Computed values

When a surface O atom (bonded to H and Si, and to Al of the adsorbate; donating an H bond to O; 1.5 Å below the adsorbate-free surface's top heavy atom) beside intact adsorbed Al(NMe2)3 on am-SiO2 with a surface OH concentration of 4.1 per nm² (surface coverage 0.69 nm⁻²) is calculated with r2SCAN ΔSCF on r2SCAN+rVV10 geometries (remark: its lab check passed, but had no case like this; one small patch, and a learned potential made the glass; the surface is metastable, as it has a lower form; at best metastable, as a reacted form is lower), the BE(O 1s) relative to E_vac of the surface prior to adsorption (single-line experimental calibration) is 539.20 eV, the O 1s core-level shift with respect to the substrate line is 0.99 eV, the O 1s core-level shift excluding final-state screening, relative to the same line of the substrate is 1.12 eV and the relaxation contribution to the O 1s chemical shift with respect to the substrate peak is -0.13 eV.
We ran r2SCAN on a Ga atom (bonded to 4 O; 3.48 Å from the defect) at interstitial H (charge -1; as H on metal; nearest metals Ga at 1.5 Å, Zn at 2.5 Å, In at 2.6 Å, Zn at 2.9 Å and In at 3.3 Å) in melt-quenched amorphous InGaZnO4 (quench rate 270 K/ps) (remark: not checked against measurements; a learned potential made the glass; usually not the lowest form at this charge; without the cell's charged background, about 0.2 eV higher per unit of positive charge; with the core hole its sign may differ) and found that its initial-state Ga 1s core-level binding energy shift relative to the Ga average in the defect-free film is -0.34 eV and its initial-state ΔBE(Ga 1s) vs. the same atom without the defect is 0.10 eV.
When aluminum- and scandium-doped Pca2_1 ZrO2 with the two dopants on 6.25% and 6.25% of the cation sites respectively and 3.12% of the O sites vacant for charge compensation (fully relaxed Zr28Al2Sc2O62 supercell, one special quasi-random structure) is calculated with r2SCAN+rVV10 (remark: a more distorted form of the stress-free polar phase is lower), the crystal volume per cation-sublattice site is 33.64 Å3 and the average anion off-centering along the polar direction, relative to the fluorite sites is 0.203 Å.
When the reaction MoOF4 → MoF4* + O* at a full inhibitor layer of aniline (bound by aniline → C6H6N* + ½ H2; 2.6 per nm²) on bare Mo(110) (1.54 nm² cell) is calculated with r2SCAN+rVV10 (remark: not checked against measurements), the ΔE_rxn (separated reactants → adsorbed products) is -1.55 eV.
When the second intermediate in the aqueous cleavage of the Si-O bond of Si(OH)3-OC2H5 (a cluster model of deposited SiO2) by HF2⁻ (3 further explicit waters, etchant at 1 mol/L, associative path; at this point: adduct) is calculated with B3LYP-D4/C-PCM, the Si–O distance to the leaving group is 1.873 Å, the Si–F bond distance (new bond) is 1.703 Å and the angle of the new bond relative to the bond to the leaving group is 179 deg.
We ran DD-r2SCAN on a vacancy of C next to a vacancy of C in 4H-SiC in P63mc (on the quasi-cubic site of C and the quasi-cubic site of C, net spin 1 μB at charge -1 and 0 μB at charge -2) (remark: such barriers missed their lab check, and real ones can be far lower) and found that its Eb,n (classical, CC diagram, q = -1 before capture) is 0.01 eV and its Marcus activation energy for electron capture by the defect in charge state -1 is 0.00 eV.
When the reaction [C6H13S]* + Hf(NMe2)4 → NMe2* + [C6H13S]Hf(NMe2)3 (Hf(NMe2)4 = tetrakis(dimethylamido)hafnium) at a full inhibitor layer of hexanethiol (bound by HexSH → C6H13S* + ½ H2; 5.7 per nm²) on clean Ru(0001) surface (1.57 nm² of surface per supercell) is calculated with rev-vdW-DF2//r2SCAN+rVV10 (remark: not checked against measurements; from a constrained structure, not a true saddle), the ΔETS (vs. separated reactants) is 7.47 eV and the activation barrier relative to the adsorbed state is 7.88 eV.
When a free-standing (001) film of 6 cation layers cut from monoclinic (P21/c) ZrO2 (with 1 NH3 taken up on each face per 27 Å² cell) is calculated with PBEsol on r2SCAN+rVV10 geometries (remark: not checked against measurements), the γ_surf (mean of both faces, relative to the crystal and free NH3 at 0 K) is 0.71 J m⁻², the energy with respect to the bulk monoclinic (P21/c) phase and isolated NH3 at 0 K is 197.8 meV per cation and the adsorption energy per NH3 relative to the bare film (negative if favorable) is -1.405 eV.
When the reaction [C4H10O3P]H* + HfCp(NMe2)3 → [C4H10O3P]Hf(C5H5)(NMe2)2* + HNMe2 (HfCp(NMe2)3 = (cyclopentadienyl)tris(dimethylamido)hafnium) at a full inhibitor layer of butylphosphonic acid (bound by BuPO3H2 + OH* → PC4H10O3* + H2O; 3.3 per nm²) on amorphous HfO2 film surface with an areal OH density of 6.7/nm² (lateral cell area 1.19 nm², under 10 Pa of gas) is calculated with transition-state theory on ωB97M-V//r2SCAN+rVV10 (remark: not checked against measurements; from a constrained structure, not a true saddle; one patch of a glass that a learned potential made; the top may be a constrained point on the way into the layer; with estimated vibrations), the Arrhenius activation energy at 250 °C, relative to the adsorbed state is 0.08 eV, the log10 k_fwd (k_fwd in s⁻¹, adsorbed reactant) at 250 °C is 7.3, the common logarithm of the rate coefficient for the reverse process (per second) at 250 °C is 9.2 and the base-10 logarithm of the reactive sticking coefficient, 250 °C is -3.5.
When the reaction Si3H8(g) + H* → Si2H5* + SiH4(g) (exchange with a surface group; the molecule's Si atom gives one of its own H atoms to the leaving group, and takes the surface's) at a surface Si atom that is rebonded to a step on H-covered Si(001)-2×1 with rebonded SB steps (4.73 nm² cell) is calculated with HSE06-D3(BJ)//r2SCAN+rVV10 (remark: not checked against measurements), the Ea from the adsorbed state is 1.75 eV, the relative energy of the transition state (zero = separated reactants) is 1.12 eV, the reverse reaction barrier relative to the adsorbed product state is 2.01 eV and the overall energy barrier including desorption (largest rise from any state to a later one) is 1.75 eV.
When a Zn atom (bonded to 4 O; 2.82 Å from the defect) at interstitial H (charge -1; as a hydroxyl; nearest metals In at 2.6 Å, Zn at 2.7 Å, In at 2.8 Å, Zn at 2.8 Å and Zn at 2.9 Å) in amorphous ternary oxide containing indium and zinc in a mole ratio of 1 to 2 is calculated with r2SCAN (remark: not checked against measurements; a learned potential made the glass; metals trap two of the electrons, and in HSE06 such forms are almost never as stable as charge +1; includes a lasting rearrangement of the glass; without the cell's charged background, about 0.2 eV higher per unit of positive charge; with the core hole its sign may differ), the initial-state Zn 1s core-level binding energy shift relative to the Zn average in the defect-free film is 0.39 eV and the initial-state ΔBE(Zn 1s) vs. the same atom without the defect is 0.00 eV.
We ran HSE06 on Cr incorporated on the Ga sublattice in β-Ga2O3 (neutral defect on the octahedrally coordinated Ga site, 3 unpaired spins) and found that its minimum principal value of the onsite force-constant tensor Φii of the chromium atom is 20.9 eV/Å², its intermediate principal value of the onsite force-constant tensor Φii of the chromium atom is 25.2 eV/Å² and its maximum principal value of the onsite force-constant tensor Φii of the chromium atom is 26.0 eV/Å².
We ran r2SCAN on r2SCAN+rVV10 geometries on the reaction Si-N + HBr → Si-Br + H-N of one molecule with one Si-N bond in vitreous Si2N2O (at the bond with the lowest-energy activated complex found) (remark: barely checked against measurements; a learned potential made the glass; probably about 0.2 eV too low, to judge by coupled cluster on molecules; the molecule may have easier ways to react; the attacked bond doesn't fully break) and found that its barrier height from the molecule's lowest-energy configuration adjacent to the bond is 0.21 eV.
When Pt2NiGe in Fmmm, No. 69 (r2SCAN-relaxed structure, a < b < c) is calculated with LAK + Boltzmann transport with a constant mean free path (remark: the same calculation in r2SCAN missed its lab check; the mean Hall coefficient's sign depends on the scattering that is assumed), the 295 K ordinary Hall coeff. (low field, B along a, − for electrons, + for holes) is 13.7 ×10⁻¹⁰ m³/C, the initial slope dρ_H/dB of the ordinary Hall resistivity for B ∥ b at 295 K (negative if electron-like) is 9.59 ×10⁻¹⁰ m³/C, the normal Hall coefficient at 295 K in a weak magnetic field parallel to c (negative for n-type conduction) is 8.96 ×10⁻¹⁰ m³/C and the direction-averaged ordinary low-field Hall coefficient RH at 295 K (negative for electrons) is 10.8 ×10⁻¹⁰ m³/C.
We ran ωB97M-V/SMD//B3LYP-D4 on the first transition state in the aqueous cleavage of the Si-Ge bond of SiHF2-GeH3 (a cluster model of SiGe) by water (3 further explicit waters, in pure water, associative path; at this point: Si-O forms and 2 H transfers) and found that its Wiberg bond index of the Si–Ge bond to the leaving group is 0.89, its IAO atomic charge at the Si centre is 1.37 e, its partial charge on the leaving germanium from intrinsic atomic orbital analysis is 0.11 e and its forming-bond Si–O Wiberg index is 0.50.